DFT results

Compound, Symmetry, Functional, Remark, Maximum zone-center phonon frequency (no LO-TO splitting) [1/cm]
Au1 In2 Rh1, P4/mmm, HSE06 hybrid DFT, without LO-TO splitting, 167